DFT results

| compound | symmetry | theory | shear modulus (Hill average) [GPa] | Young's modulus (Hill average) [GPa] | elastic constant C11 [GPa] | elastic constant C12 [GPa] | elastic constant C13 [GPa] | elastic constant C33 [GPa] |
|---|---|---|---|---|---|---|---|---|
| tetragonal intermetallic IrNi₃ | P4/mmm | PET-OMat-S (machine-learned potential) | 100.9 | 262.7 | 367.1 | 147.3 | 182.9 | 250.0 |